Calculated properties

When C11H12FIN4O3 [P1, no. 1] is calculated with r2SCAN+rVV10, the hole mass (harmonic mean over directions) is 2.443 m_e.
We ran LDA on KTaO3 [Pm-3m] (-1% biaxial strain in the (110) plane) (remark: doubtful) and found that its hole mass (harmonic mean over directions) is 1.378 m_e.
We ran PBEsol+D3 on C38H22 [P21/c, no. 14] (pressurized to 1 GPa) and found that its hole mass (harmonic mean over directions) is 2.755 m_e.
When PtSn2ZrS8 [P3m1, no. 156] is calculated with r2SCAN+rVV10, the hole mass (harmonic mean over directions) is 2.202 m_e.
When C8H4N2S2 [P21/c, no. 14] (pressurized to 4 GPa) is calculated with SG4, the hole mass (harmonic mean over directions) is 1.847 m_e.
We ran r2SCAN on SrAg2S2 [I41/amd] (+0.75% uniaxial strain along [100]) and found that its hole mass (harmonic mean over directions) is 0.515 m_e, its energy relative to the unstrained cell is 0.189 meV/atom and its uniaxial stress, positive in tension is 0.423 GPa.
When Pb3Mg2Se3S2 [Imm2, no. 44] (-0.75% axial strain in the [100] direction) is calculated with PBEsol, the hole mass (harmonic mean over directions) is 0.291 m_e, the energy relative to the unstrained cell is 0.339 meV/atom and the uniaxial stress, positive in tension is -0.567 GPa.
We ran mBJ on LaAlOSe2 [P4/nmm] and found that its hole mass (harmonic mean over directions) is 0.562 m_e.
When t-hafnium dioxide (+1.6% uniaxial deformation along [110], cell otherwise fixed) is calculated with HSE06 (remark: doubtful), the hole mass (harmonic mean over directions) is 1.464 m_e.
We ran PBEsol on Cu2ZnSnO4 [P1] (remark: doubtful) and found that its hole mass (harmonic mean over directions) is 2.243 m_e.
We ran AM05 on ZrAl2PbO6 [P4/mmm, no. 123] (remark: doubtful) and found that its hole mass (harmonic mean over directions) is 0.462 m_e.
When C12H36Cl12O6S6Tc3 [P-1, no. 2] is calculated with HSE06 (remark: doubtful), the hole mass (harmonic mean over directions) is 4.861 m_e.
We ran rev-vdW-DF2 on alpha-SnSe [Pnma] (+1.5% uniaxial strain along [001], other dimensions held) and found that its hole mass (harmonic mean over directions) is 0.280 m_e, its energy relative to the unstrained cell is 0.648 meV/atom and its uniaxial stress, positive in tension is 0.558 GPa. When unstrained SnSe (orthorhombic, distorted NaCl, Pnma) is measured, the hole mass is 0.15 m_e.
We ran LAK on Ti2HfSiC4 [P3m1, no. 156] and found that its hole mass (harmonic mean over directions) is 1.550 m_e.
When Ba4SbTe2Br [I4/mmm] is calculated with r2SCAN, the hole mass (harmonic mean over directions) is 0.420 m_e, the shear modulus (Hill average) is 16.41 GPa, the Young's modulus (Hill average) is 41.14 GPa, the elastic constant C11 is 70.97 GPa and the elastic constant C12 is 8.70 GPa.
When Mn2GeBr6 [C2/m, no. 12] is calculated with MVS, the hole mass (harmonic mean over directions) is 1.151 m_e and the largest spin moment on one atom is 4.534 μB.
When Ag3PSe4 [Pmn21, no. 31] ((001) in-plane biaxial strain of +3%, no out-of-plane cell relaxation) is calculated with r2SCAN (remark: doubtful), the hole mass (harmonic mean over directions) is 1.101 m_e.
We ran LDA on GeH3BCl5NSi [P21/m] and found that its hole mass (harmonic mean over directions) is 2.052 m_e.
When NaUO3 [Pm-3m] is calculated with LDA+U (remark: doubtful), the hole mass (harmonic mean over directions) is 0.933 m_e.
When CdZnK6H10 [I-42m, no. 121] ((001)-plane biaxial strain: +1%) is calculated with PBEsol, the hole mass (harmonic mean over directions) is 1.817 m_e, the energy relative to the unstrained cell is 0.212 meV/atom and the mean in-plane stress, positive in tension is 0.280 GPa.
We ran r2SCAN+D3(BJ) on Sn5S4Se6 [P3m1, no. 156] and found that its hole mass (harmonic mean over directions) is 0.590 m_e.
When HfZrO4 [P-4m2] (+2.4% biaxial strain in the (001) plane) is calculated with AM05 (remark: doubtful), the hole mass (harmonic mean over directions) is 1.368 m_e.
We ran PBEsol on Ir2Sn2SeS [Pc] (-2.4% biaxial strain in the (010) plane) and found that its hole mass (harmonic mean over directions) is 0.344 m_e, its energy relative to the unstrained cell is 20.16 meV/atom and its mean in-plane stress, positive in tension is -7.200 GPa.
When Zn5CdSe4Te2 [P31m, no. 157] ((0001)-plane biaxial strain: +0.8%) is calculated with GLLB-SC, the hole mass (harmonic mean over directions) is 0.281 m_e.
We ran r2SCAN on Ag2Cs4AsP [Amm2, no. 38] and found that its hole mass (harmonic mean over directions) is 1.167 m_e.
When Zn2Mg2PbSeTe4 [Cm, no. 8] is calculated with optPBE-vdW, the hole mass (harmonic mean over directions) is 0.614 m_e.
When BNH2 [P43212] (at 2 GPa) is calculated with r2SCAN+D3(BJ), the hole mass (harmonic mean over directions) is 6.537 m_e.
When CH4N2Se [P4/nmm, no. 129] (pressurized to 0.5 GPa) is calculated with rev-vdW-DF2, the hole mass (harmonic mean over directions) is 1.586 m_e.
We ran rVV10 on C2N2S2Se [Pnma, no. 62] ((001)-plane biaxial strain: +2.4%) and found that its hole mass (harmonic mean over directions) is 2.533 m_e, its energy relative to the unstrained cell is 1.374 meV/atom and its mean in-plane stress, positive in tension is 0.464 GPa.
When Al2Se3S2 [Cm, no. 8] (+2% uniaxial deformation along [010], cell otherwise fixed) is calculated with MGGAC, the hole mass (harmonic mean over directions) is 1.438 m_e.
When GaInS3 [Cmc21, no. 36] is calculated with PBEsol+D3, the hole mass (harmonic mean over directions) is 0.782 m_e.
When C4H6N4O3S2 [P-1, no. 2] (pressurized to 1 GPa) is calculated with N12 (remark: doubtful), the hole mass (harmonic mean over directions) is 6.066 m_e.